Calculated properties

HSE06 run on Sc₂Ge₂Se₅ (space group P-3m1, trigonal), 2D sheet, number of layers: 2 finished: electron affinity = 4.72 eV
HSE06@PBE run on α-gallia, (0001)-oriented surface, thickness t = 13.4 Å finished: electron affinity = 3.67 eV [measured: Ga2O3 (β): electron affinity 4 eV (bulk)]
PBE run on BaHfN₂ (space group R3m, rhombohedral), (11-20)-oriented surface, thickness t = 5.5 Å finished: electron affinity = 2.55 eV
PBE run on In₂AlP₂As (space group Imm2, orthorhombic), (100)-oriented surface, thickness t = 8.3 Å finished: electron affinity = 3.89 eV
HSEsol run on InAlPSb (space group P3m1), (11-20) surface, 6.5 Å film finished: electron affinity = 4.23 eV
PBEsol+D3(BJ) run on Sb₂Se₂S, 2D sheet (remark: doubtful) finished: electron affinity = 4.43 eV
PBEsol run on InGa₃C₃ (space group P-6m2, hexagonal), (11-20)-oriented surface, thickness t = 3.4 Å finished: electron affinity = 4.23 eV
HSE06 run on chalcopyrite copper indium diselenide (space group I-42d, tetragonal), (110)-oriented surface, thickness t = 6.1 Å finished: electron affinity = 4.31 eV [measured: CuInSe2 (I-42d): electron affinity 4.58 eV]